Simulation summary

intermediate local minimum on the PES of the gas-phase insertion B(CH$_{3}$)$_{3}$ + GeH$_{2}$ → CH$_{3}$B(CH$_{3}$)GeH$_{2}$CH$_{3}$, spin multiplicity 1, containing both the breaking and the forming bonds / PBE0-D3(BJ)//ωB97X-D3(BJ) (remark: not checked against measurements) / enthalpy relative to the separated reactants at 298 K: -65.8 kJ/mol
OH-terminated 4H-SiC(0001) (one OH per surface Si atom), band of the rock of CH3 bonded to Si (mixed with the antisymmetric Si-C stretch of CH3 bonded to Si; Si-C stretch of CH3 bonded to Si; the 3rd highest in wavenumber of 3 such; 2 modes per cell) at the reacting site after the step O-H* + SiMe3(NMe2) → O-SiMe3* + HNMe2, lateral cell size 1.0 nm² / DFT (PBEsol) (remark: an idealized termination; the product may have lower forms) / intensity-weighted band centre (harmonic): 646 cm-1
zincblende indium monophosphide, Sn incorporated on the In sublattice adjacent to H at an interstitial site, charge 0, C3v symmetry, local vibrational mode: the highest of 4, mainly a stretch of P-H / r2SCAN meta-GGA / v = 0 → 1 transition wavenumber in this mode's one-dimensional anharmonic potential: 2109 cm-1 / anharmonic wavenumber of the first overtone: 4112 cm-1 / anharmonic v = 0 → 1 transition wavenumber on deuteration (H → D): 1533 cm-1 / ν(H)/ν(D) (anharmonic): 1.376 / relative anharmonic correction to the harmonic frequency: -4.8 %
nickel monosilicide (NiSi) (Pnma, No. 62), randomly distributed Al_Si substitutional defects, concentration 12% on the silicon sublattice, 6.2 per 100 sites overall / DFT (PBEsol) / d$_{min}$(Al–Al): 2.73 angstrom / smallest separation between any aluminum atom and its nearest silicon neighbour: 2.61 angstrom / smallest separation between any aluminum atom and its nearest nickel neighbour: 2.31 angstrom / d$_{min}$(Si–Si): 2.57 angstrom / smallest separation between any silicon atom and its nearest nickel neighbour: 2.22 angstrom / d$_{min}$(Ni–Ni): 2.56 angstrom
(0001)-oriented wurtzite Al$_{0.67}$Sc$_{0.33}$N between shorted (111)-oriented rhodium electrodes, 8 cation planes thick, ordered alloy with zigzag chains of the rarer cation, fcc Rh strained to fit the film, abrupt single-domain model, polarized from bottom to top, with one N moved from the film's outermost layer into the electrode at the top interface, one per 83 Å², neutral cell / RPBE on r²SCAN+rVV10 geometries (remark: not checked against measurements) / energy to transfer that N atom into the electrode: 2.65 eV
titanium carbosilicide (Ti$_{3}$SiC$_{2}$) (P6$_{3}$/mmc, No. 194), one excess Ga atom, on a Si site, having kicked out the Si atom / r2SCAN meta-GGA / net Bader charge of gallium: -0.77 e / atomic magnetic moment of gallium: 0 μB / relaxation volume: 12.0 Å3 / minimum Ga-Ti distance: 2.71 angstrom / minimum Ga-Si distance: 2.94 angstrom
gallium mononitride (GaN) (F$\bar{4}$3m, No. 216), tensile loading in the [100] direction, uniaxial stress state / RPBE / σ$_{true}$ at 1% tensile strain: 1.63 GPa / σ$_{true}$ at 2.5% tensile strain: 4.23 GPa / σ$_{true}$ at 5% tensile strain: 8.89 GPa / σ$_{true}$ at 7.5% tensile strain: 13.9 GPa / σ$_{true}$ at 10% tensile strain: 19.1 GPa / σ$_{true}$ at 12.5% tensile strain: 24.5 GPa
interstitial H in amorphous In-Mg oxide (In:Mg = 5:1), 145-atom sample no. 1 / HSE06 + transition-state theory with r²SCAN prefactors (remark: a learned potential made the glass; the activation energy is too high, to judge by measurements on In-Ga-Zn oxides) / base-10 logarithm of the defect diffusivity in cm²/s at 100 °C in the +1 charge state: -19.1 / base-10 logarithm of the defect diffusivity in cm²/s at 200 °C in the +1 charge state: -15.6 / base-10 logarithm of the defect diffusivity in cm²/s at 300 °C in the +1 charge state: -13.3 / base-10 logarithm of the defect diffusivity in cm²/s at 400 °C in the +1 charge state: -11.7
reaction H2* + I* → HI* + H* on Al/Cu-terminated θ-CuAl2(101) / rev-vdW-DF2 (remark: this method missed its lab check) / activation barrier from reactants adsorbed at infinite separation: 1.29 eV
one Se atom on free-standing graphene with a divacancy whose 4 rim atoms each carry one H / r²SCAN+rVV10 (remark: r2SCAN+rVV10 missed the one such barrier measured) / transition-state energy E$_{TS}$ for penetration (isolated-atom reference): 1.02 eV
titanium monosilicide (TiSi) (Pnma, No. 62), Mo incorporated on the Ti sublattice / RPBE on r²SCAN geometries (remark: not checked against measurements) / defect formation energy of dissolved Mo, chemical potentials fixed by bulk Mo and bulk Ti: 0.99 eV
Ge–Si bond scission in aqueous Ge(SiH$_{3}$)$_{3}$-SiH$_{3}$, a molecular model of SiGe, by H2O with the aid of NH$_{3}$, 1 M etchant, +3 explicit H2O, direct reaction, no adduct formed / ωB97M-V/C-PCM//B3LYP-D4 (remark: this method missed its lab check; the change with temperature is unreliable; ωB97M-V's barriers for Ge and SiGe are far above those from measured etch rates) / log₁₀(k$_{TST}$/s⁻¹) per bond (80 °C, [etchant] = 1 M): -16.7